DFT results

compound	system	functional	remark	result
N_O with added H near the a-Al2O3/a-InGa3Zn2O8 interface	0.2 Å into the amorphous InGa3Zn2O8 from interface 1	HSE06	one site in one model; shallow levels aren't counted; the passivant doesn't stay bonded at the defect; includes a wider rearrangement of the stack; a more oxidized form may be more stable; its depth differs with its charge	stable charge with the Fermi level at the VBM of amorphous InGa3Zn2O8 6 e; stable charge with the Fermi level at the CBM of amorphous InGa3Zn2O8 0.00 e
V_O plus 2 N replacing 2 neighboring O, near the a-HfO2/a-InGa3Zn2O8 heterointerface	0.7 Å into the amorphous InGa3Zn2O8 from interface 1	TASK	one site in one model; shallow levels aren't counted; involves a charge at which two N have bonded as N2 or its anion; the defect moves or rebonds away from this site; a nearby site is lower; a lower state of another sort isn't counted; includes a wider rearrangement of the stack; a more oxidized form may be more stable	stable charge with the Fermi level at the VBM of amorphous InGa3Zn2O8 6 e